Simulation summary

mTASK predicts that cubic Li₂BeSi [#216] has a calculated lowest direct bandgap of 1.590 eV.